DFT results

a fit to the RPA's screening (on r2SCAN's bands) gives Ba3Si2As4 in No. 15 an inverse range of the screening of 1.16 Å⁻¹.